When hydrogen in an interstitial position neighboring a vacant arsenic site in zinc-blende gallium(III) arsenide (charge -1, spin 1/2, about C1 symmetry, nucleus: Ga with 3 As at 2.48 to 2.50 Å and 1 H at 2.56 Å, with the most spin) is calculated with HSE06 (remark: this charge is never the stable one; the isotropic part lacks core polarization), the principal ⁶⁹Ga hyperfine value (smallest in size) is 2213 MHz, the principal ⁶⁹Ga hyperfine value (middle in size) is 2218 MHz and the principal ⁶⁹Ga hyperfine value (largest in size) is 2424 MHz.
We ran rev-vdW-DF2//r2SCAN+rVV10 on the reaction H* + H* → H2(g) (recombinative desorption) at two bonded surface atoms (Si-H and Si-H) on H-terminated Si(110) (1.25 nm² surface cell) (remark: r2SCAN+rVV10 missed its lab check on barriers) and found that its activation barrier is 2.70 eV and its reverse barrier (from the adsorbed products) is 0.75 eV.
When one Nb atom on unsupported monolayer h-BN with a four-atom pore (one B and its three neighbours missing) is calculated with rev-vdW-DF2 on r2SCAN+rVV10 geometries (remark: the same calculation in r2SCAN+rVV10 missed its lab check), the binding energy (at its deepest site, against the free atom, positive if bound) is 3.23 eV and the energy relative to an adatom on the pristine sheet (at its deepest site) is -2.20 eV.
When a vacant indium site neighboring indium-site gallium in bixbyite indium sesquioxide in #206 (charge 0, spin 1/2, on the In site with 6 O at a mean 2.19 Å and the In site with 6 O at a mean 2.19 Å, about C1 symmetry, nucleus: In with 6 O at 2.13 to 2.45 Å, 2.45 Å from the atom with the most spin) is calculated with PBEsol on HSE06 geometries, the quadrupole coupling eQVzz/h of ¹¹⁵In is 212 MHz and the net spin on the atom (in its Voronoi cell) is -0.001 electrons.
We ran r2SCAN + spin-orbit coupling + Boltzmann transport on HfMo2 in Fd-3m (remark: the same calculation in r2SCAN missed its lab check) and found that its electron mean free path at 295 K, as ρλ over the phonon-limited resistivity is 10.1 nm and its current-weighted electron mean free path at 295 K is 11.0 nm.
We ran harmonic transition-state theory on optB88-vdW//rev-vdW-DF2 on the reaction cyclo[CCH2CH2CHCHCH2CH2CH]* → cyclo[CCH2CHCHCHCH2CH2CH]* + H* on Si-terminated IrSi(011) (axes b < a < c) (remark: the same calculation in rev-vdW-DF2 missed its lab check on barriers) and found that its log10 of the forward rate constant in s⁻¹ (200 °C) is 13.0, its log10 of the forward rate constant in s⁻¹ (300 °C) is 13.1, its log10 of the forward rate constant in s⁻¹ (400 °C) is 13.1 and its log10 of the backward rate constant in s⁻¹ (300 °C, per site at unit coverages) is 10.6.
When V_O near the orthorhombic Hf0.5Zr0.5O2(100)/amorphous SiO2 interface (0.3 Å into the orthorhombic Hf0.5Zr0.5O2 from interface 1, total charge +2, reaction: H in the O vacancy + H on a nearby anion → the vacancy + H2) is calculated with HSE06 + transition-state theory with a kT/h prefactor (remark: one path at one site in one model; an end point may not be fully relaxed; more than one step, with one saddle converged; not checked against measurements), the log10 of the zero-point-corrected forward rate per second (at 125 °C) is 10.2 and the log10 of the zero-point-corrected forward rate per second (at 400 °C) is 11.6.
When platinum diffusion via vacancies in tungsten disilicide in #139 (replacing tungsten, paired with a vacancy on the W sublattice, rich limits from elemental solids or vacancy formation energy falling to zero, secondary compounds ignored) is calculated with PBEsol on r2SCAN geometries (remark: the same calculation in r2SCAN missed its lab check; may not be converged with the cell's size; an upper bound; diffusion in real samples may be far faster), the activation energy of diffusion with equilibrium vacancies (W-rich) is 9.36 eV and the activation energy of diffusion with equilibrium vacancies (Si-rich) is 8.02 eV.
We ran transition-state theory on HSE06-D3(BJ)//r2SCAN+rVV10 on H2O adsorbed on a full inhibitor layer of butylphosphonic acid (bound by BuPO3H2 + OH* → PC4H10O3* + H2O; 4.7 per nm²) on amorphous Ta2O5 with 4.7 OH per 100 Å² of surface (1.27 nm² supercell, gas pressure 10 Pa) (remark: r2SCAN+rVV10 missed its lab check on layers' densities and losses; one patch of a glass that a learned potential made; the reference surface relaxed to a lower form; the slab has a lower form) and found that its log10 of the equilibrium fractional coverage by the intact molecule, ignoring reactions (250 °C) is -6.8.
We ran LDA on r2SCAN+rVV10 geometries on a free-standing (100) film of 10 cation layers cut from tetragonal (P42/nmc) Hf0.5Zr0.5O2 (indexed on a 3.6 × 3.6 × 5.2 Å cell, Hf and Zr in alternate planes, bare) (remark: not checked against measurements; it may have no barrier to the lower form; only metastable) and found that its surface energy (mean of both faces) is 1.83 J/m2, its energy relative to the bulk monoclinic (P21/c) phase is 507.9 meV per cation and its magnitude of the difference between its faces' vacuum levels is 0.00 eV.
When MoCl5 adsorbed on SiOCH model surface of methylated a-SiO2 (2.8 Si-CH3/nm², 1.4 OH/nm²) (1.45 nm² supercell) is calculated with r2SCAN+rVV10 (remark: not checked against measurements; one patch of a glass that a learned potential made; the slab may have a lower form), the molecular adsorption energy (negative if bound) is -0.80 eV.
When a Cl atom (bonded to Ta, and to Ru of the surface; one of 2 alike) of intact adsorbed TaCl5 on adsorbate-free Ru(0001) (at a coverage of 0.99/nm²) is calculated with PBEsol ΔSCF on r2SCAN+rVV10 geometries (remark: its lab check passed, but had no case like this), the core-level Cl 2p3/2 binding energy (from the Fermi level, calibrated to one measured line) is 199.08 eV.
We ran LDA on polar orthorhombic Hf0.75Zr0.25O2 (S.G. 29, Pca21), 1.56% O site vacancies, uncompensated (no applied stress, Hf24Zr8O63 quasirandom supercell (one configuration), homogeneous reversal via polar-spacer layer interchange) (remark: not checked against measurements) and found that its energy of the reversed state relative to the start, with the dopants left in place is 6.6 meV per formula unit and its spontaneous polarization (half the charge switched along c) is 57.3 μC/cm².
When CoAl(110) slab with Al/Co termination carrying adsorbed Al(CH3CH(CH2)CH3)F2 is calculated with optB88-vdW//rev-vdW-DF2 (remark: the same calculation in rev-vdW-DF2 missed its lab check), the adsorption energy (negative if bound) is -2.01 eV and the formation energy (against Al(s), CH4(g), HF(g) and H2(g)) is -2.43 eV.
When Cl substituting for Cu at the coincidence interface of Al-terminated θ-CuAl2(001) with two sheets of graphene (solute density one per 1.08 nm², 3:20 coincidence cell, 15° rotation, graphene strained by 3.5% and -0.4%) is calculated with r2SCAN+rVV10 (remark: not checked against measurements; an idealized interface, with no sites tried inside the graphene), the free-surface segregation energy from a substitutional site in bulk CuAl2 (negative if bound) (solute on the CuAl2 fracture surface) is -3.07 eV.
When one added water molecule (whole or as two hydroxyls) in amorphous In-Ga-Zn oxide (In:Ga:Zn = 1:1:4) is calculated with HISS (remark: a learned potential made the glass; not checked against measurements, and a related check on crystals missed), the standard deviation over sites beside voids of the energy as two hydroxyls less that as the whole molecule is 0.69 eV.
When interstitial O at the (101)[010] symmetric tilt grain boundary in θ-CuAl2 (1.08 solute atoms per nm²) is calculated with r2SCAN (remark: a lower structure of the clean boundary exists), the shortest O-Al distance is 1.84 Å and the expansion normal to the boundary, relative to the clean one is 0.01 Å.
We ran r2SCAN ΔSCF on r2SCAN+rVV10 geometries on a C atom (bonded to 2 H, C and Al, and to Cu of the surface) of intact adsorbed AlEt3 on bare Cu(111) (coverage 1.14 per nm²) (remark: its lab check passed, but had no case like this) and found that its core-level C 1s binding energy (from the Fermi level, calibrated to one measured line) is 283.61 eV.
We ran PBEsol ΔSCF on HSE06 geometries on a Si atom (bonded to 1 H at 1.50 Å and 4 O at 1.68 to 1.76 Å; bonded to the added H; 3.2 Å into the amorphous SiO2 from the interface) at interstitial H (charge -1; 4.5 Å into the amorphous SiO2 from the interface) in a stack of SiO2/Si(001) stack (structure 3) (remark: atoms' shifts narrowly missed their lab check; one small model of the interface; the frozen core made Si's shifts 12% too large in test molecules) and found that its core-level Si 2p binding-energy shift (relative to the same atom without the defect) is -2.01 eV, its initial-state part of the Si 2p shift (relative to the same atom without the defect) is -1.77 eV and its final-state (screening) part of the Si 2p shift (relative to the same atom without the defect) is -0.24 eV.
We ran ωB97X-D3(BJ) on gaseous SnCl2Br⁺ (singlet, cation of: bromodichlorotin) and found that its Sn-Cl distance (center to ligand) is 2.220 Å, its Sn-Br distance is 2.350 Å, its Br-Sn-Cl angle is 121 degrees and its Cl-Sn-Cl angle is 117 degrees.
We ran r2SCAN-D4//ωB97X-D3(BJ) on the gas-phase reaction MoF6 + Si(CH3)(OSiH3)3 → Mo(CH3)F5 + SiF(OSiH3)3 (second reactant: a molecular model of a methyl; surface modeled: a low-k organosilicate) (remark: not checked against measurements) and found that its activation enthalpy at 298 K (from separated reactants, singlet path) is 188.8 kJ/mol.
We ran LAK on r2SCAN geometries on a Ga atom (bonded to 4 O at 1.84 to 1.98 Å) in melt-quenched amorphous InGaZnO4 (quench rate 3 K/ps) (non-defective cell, melt-quench realization 7) (remark: such values missed their lab check; a learned potential made the glass) and found that its quadrupole coupling C_Q of ⁷¹Ga is 15.6 MHz.
We ran rev-vdW-DF2 on one copper atom incorporated substitutionally on the tantalum sublattice 3.7 Å beneath the epsilon-TaN(10-11) surface terminated by nitrogen (remark: this method missed its lab check on pure metals) and found that its substitution energy (Cu taken from solid Cu, Ta returned to solid Ta) is 4.50 eV.
We ran r2SCAN + defect scattering theory on aluminum-site tantalum in nickel monoaluminide in #221 (remark: not checked against measurements) and found that its residual resistivity in the dilute limit is 8.95 μΩ cm per at.%.